We ran r²SCAN on orthorhombic RhIr2Ta3Zr6 [Cmmm] and found that its lowest zone-centre optic mode frequency (negative when imaginary) is -32.24 cm^-1.

When cubic AlCoRuZr [F-43m] is calculated with PET-OMat-S (machine-learned potential), the lowest zone-centre optic mode frequency (negative when imaginary) is 210.2 cm^-1.

We ran MACE-MPA-0 (machine-learned potential) on CdZrSeO6 [P312] and found that its lowest zone-centre optic mode frequency (negative when imaginary) is 16.68 cm^-1.

We ran GGA-PBEsol on tetragonal B3N2As [I-4m2] (+2.25% uniaxial deformation along [110]) and found that its lowest zone-centre optic mode frequency (negative when imaginary) is 254.2 cm^-1, its orientation-averaged phonon thermal conductivity at 300 K is 91.51 W/(m K) and its lattice thermal conductivity (κxx + κyy + κzz)/3 at 300 K with one isotope per element is 95.07 W/(m K).

We ran r²SCAN on Ag2Zn2AlGaTe6 [P1] and found that its lowest zone-centre optic mode frequency (negative when imaginary) is 33.60 cm^-1.

When trigonal SnOs2MnSc2 [P-3m1] is calculated with r²SCAN, the lowest zone-centre optic mode frequency (negative when imaginary) is 95.90 cm^-1.

We ran HSE06 on Cs2ZrCl6 [P-3m1] (+0.5% uniaxial strain along [1-100]) and found that its lowest zone-centre optic mode frequency (negative when imaginary) is 34.88 cm^-1.

We ran PET-OMAD-S (machine-learned potential) on Ga2Al2BP5 [R3m] and found that its lowest zone-centre optic mode frequency (negative when imaginary) is 56.02 cm^-1.

When tetragonal Bi2Ca2RbCs [P4mm] is calculated with r²SCAN, the lowest zone-centre optic mode frequency (negative when imaginary) is 42.07 cm^-1, the ε∞ (isotropic average) is 6.115 and the zero-frequency electronic refractive index (directional average) is 2.473.

When tetragonal AlB2N3 [P-4m2] (+1.5% equibiaxial strain in (001)) is calculated with GGA-PBEsol, the lowest zone-centre optic mode frequency (negative when imaginary) is 197.6 cm^-1, the orientation-averaged phonon thermal conductivity at 300 K is 114.7 W/(m K), the κ_lat ⊥ c at 300 K is 147.6 W/(m K), the c-axis lattice thermal conductivity at 300 K is 48.88 W/(m K) and the lattice thermal conductivity (κxx + κyy + κzz)/3 at 300 K with one isotope per element is 123.1 W/(m K).

We ran GGA-PBEsol on In2GaAl2P5 [I-4m2] (+0.75% shear strain between [110] and [001]) and found that its lowest zone-centre optic mode frequency (negative when imaginary) is 58.21 cm^-1, its ε∞ (isotropic average) is 9.818 and its zero-frequency electronic refractive index (directional average) is 3.133.

When orthorhombic GaAl2Ag3Sc3Li3 [Imm2] (+0.5% equibiaxial strain in (001)) is calculated with PET-MAD-S 1.6 (machine-learned potential), the lowest zone-centre optic mode frequency (negative when imaginary) is 54.16 cm^-1.

We ran r²SCAN on cubic FeLaBa2O6 [Fm-3m] (remark: not the ground state; doubtful: two programs disagree under PBEsol) and found that its lowest zone-centre optic mode frequency (negative when imaginary) is 51.51 cm^-1.

When monoclinic InHg2AgSe3S [Cm] is calculated with PET-OMat-S+D3(BJ) (machine-learned potential), the lowest zone-centre optic mode frequency (negative when imaginary) is 19.47 cm^-1.

When Cu5Si [P-62m] is calculated with HSE06, the lowest zone-centre optic mode frequency (negative when imaginary) is 108.5 cm^-1.

We ran rev-vdW-DF2 on orthorhombic AlIn3AsP3 [Pmm2] and found that its lowest zone-centre optic mode frequency (negative when imaginary) is 60.22 cm^-1.

When orthorhombic Al3InP2As2 [Amm2] is calculated with GGA-PBEsol, the lowest zone-centre optic mode frequency (negative when imaginary) is 50.00 cm^-1, the orientation-averaged phonon thermal conductivity at 300 K is 22.18 W/(m K) and the lattice thermal conductivity (κxx + κyy + κzz)/3 at 300 K with one isotope per element is 22.22 W/(m K).

We ran GGA-PBEsol on Ir2CuAgAl4 [C222] and found that its lowest zone-centre optic mode frequency (negative when imaginary) is 83.81 cm^-1.

We ran GGA-PBEsol on orthorhombic Sr2Sb2O7 [Imma] and found that its lowest zone-centre optic mode frequency (negative when imaginary) is 57.44 cm^-1.

We ran GGA-PBEsol on tetragonal ordered Mg0.4Hg0.6Te [I-4m2] and found that its lowest zone-centre optic mode frequency (negative when imaginary) is 20.20 cm^-1.

We ran HSE06 on BaMgOPo [P63mc] (+2% biaxial strain in the (0001) plane) and found that its lowest zone-centre optic mode frequency (negative when imaginary) is 35.58 cm^-1.

When rhombohedral Ba4N2HCl [R-3m] (same cell size and shape as Sr4N2HCl) is calculated with PBE0, the lowest zone-centre optic mode frequency (negative when imaginary) is 40.66 cm^-1.

When monoclinic Ga2Al3Sb2As3 [Cm] (-0.5% equibiaxial strain in (001)) is calculated with PET-OMAD-S (machine-learned potential), the lowest zone-centre optic mode frequency (negative when imaginary) is 51.89 cm^-1.

When monoclinic NbBiO4 [C2/c] (-2% equibiaxial strain in (001)) is calculated with HSE06, the lowest zone-centre optic mode frequency (negative when imaginary) is 74.93 cm^-1.

We ran HSEsol on trigonal Zn2BeTe3 [P3m1] (under an applied pressure of 1 GPa) and found that its lowest zone-centre optic mode frequency (negative when imaginary) is 40.67 cm^-1.

We ran GGA-PBEsol on SrPtPdZn [R3m] and found that its lowest zone-centre optic mode frequency (negative when imaginary) is 74.78 cm^-1.

We ran GGA-PBEsol on orthorhombic ordered BaS0.2Se0.8 [Immm] (+0.8% uniaxial deformation along [010]) and found that its lowest zone-centre optic mode frequency (negative when imaginary) is 49.09 cm^-1, its ε∞ (isotropic average) is 5.379 and its zero-frequency electronic refractive index (directional average) is 2.319.

We ran GGA-PBEsol on cubic Sr6Si2N [Fm-3m] and found that its lowest zone-centre optic mode frequency (negative when imaginary) is -51.09 cm^-1.

When hexagonal CuSrP [P6_3/mmc] is calculated with optB88-vdW, the lowest zone-centre optic mode frequency (negative when imaginary) is 101.9 cm^-1.

When rhombohedral ordered Cs0.5K0.5H [R3m] is calculated with r²SCAN+D4, the lowest zone-centre optic mode frequency (negative when imaginary) is 58.91 cm^-1, the ε∞ (isotropic average) is 2.845, the zero-frequency electronic refractive index (directional average) is 1.687 and the linear birefringence (e-ray index minus o-ray index) is 0.024.

When PdAuAgIn [I-4m2] (-3.6% biaxial strain in the (100) plane, other dimensions held) is calculated with SevenNet-0 (machine-learned potential), the lowest zone-centre optic mode frequency (negative when imaginary) is 91.72 cm^-1.

We ran r²SCAN+rVV10 on triclinic NiSe6Br2 [P-1] and found that its lowest zone-centre optic mode frequency (negative when imaginary) is 53.38 cm^-1.